gaseous Pt(CO) (name: carbonylplatinum) was studied in ωB97M-V//ωB97X-D3(BJ), where its Pt 5d contribution to the orbital from which the electron is removed in vertical ionisation equals 55 %, its Pt 6s contribution to the orbital from which the electron is removed in vertical ionisation equals 36 %, its C 2s contribution to the orbital from which the electron is removed in vertical ionisation equals 4 % and its RMS radius of the orbital vacated by vertical ionization equals 1.4 Å.
Within ωB97M-V//ωB97X-D3(BJ), gaseous PtBr(CO)2 (name: bromodicarbonylplatinum) is found to have a Pt 5d contribution to the orbital from which the electron is removed in vertical ionisation of 39 %, a Br 4p contribution to the orbital from which the electron is removed in vertical ionisation of 22 %, a C 2s contribution to the orbital from which the electron is removed in vertical ionisation of 17 %, a C 2p contribution to the orbital from which the electron is removed in vertical ionisation of 9 %, a Pt 6s contribution to the orbital from which the electron is removed in vertical ionisation of 4 % and a residual weight of the vertically ionized orbital after projecting out the occupied free-atom shells of 6 %.
Within ωB97M-V//ωB97X-D3(BJ), gaseous Pt(CO)3 (name: tricarbonylplatinum) is found to have a Pt 5d contribution to the orbital from which the electron is removed in vertical ionisation of 52 %, a C 2p contribution to the orbital from which the electron is removed in vertical ionisation of 16 %, a C 2s contribution to the orbital from which the electron is removed in vertical ionisation of 15 %, an O 2p contribution to the orbital from which the electron is removed in vertical ionisation of 13 %, a residual weight of the vertically ionized orbital after projecting out the occupied free-atom shells of 5 % and an RMS radius of the orbital vacated by vertical ionization of 1.7 Å.